Simulation summary

When a sheet of Sc$_2$Se$_2$Te [R$\bar{3}$m] (1 layer) is calculated with rVV10, the ionization potential is 5.77 eV. When the (101) surface plane of CoNiSi$_4$ [P4/mmm] (12.4 Å film) is calculated with DFT (LDA) (remark: doubtful: it includes the strain energy of another functional's geometry), the surface energy σ is 1.63 J m⁻².